Calculated properties

Y2VAsO8 (space group I-4m2) was studied in WC (remark: doubtful: it includes the strain energy of another functional's geometry), where its mixing energy relative to YVO4 and YAsO4 in the I41/amd structure equals -0.643 meV per atom.